| Formula | System | Functional | Remark | Result |
|---|---|---|---|---|
| bare Ru(0001) | surface Ru atom (bonded to 9 Ru, and to Ta of the adsorbate; level with the adsorbate-free surface's top heavy atom) beside the adsorbed product of the step TaCl5 → TaCl4* + Cl*, coverage 0.99 per nm² | RPBE ΔSCF on r²SCAN+rVV10 geometries | its lab check passed, but had no case like this; the product may have lower forms | binding energy E$_{b}$ of the ruthenium 3d5/2 level with respect to the Fermi energy after calibration to one experimental line 279.72 eV; Ru 3d5/2 chemical shift referenced to the substrate's own Ru 3d5/2 line -0.27 eV |
| bare, unpassivated (110) RuAl | surface Ru atom (bonded to 6 Al and 4 Ru, and to As of the adsorbate; 0.1 Å above the adsorbate-free surface's top heavy atom) beside intact adsorbed AsH3, surface coverage 1.00 nm⁻² | r²SCAN ΔSCF on r²SCAN+rVV10 geometries | its lab check passed, but had no case like this; its calibration, in a metal, may not carry over; at best metastable, as a reacted form is lower | binding energy E$_{b}$ of the ruthenium 3d5/2 level with respect to the Fermi energy after calibration to one experimental line 278.89 eV |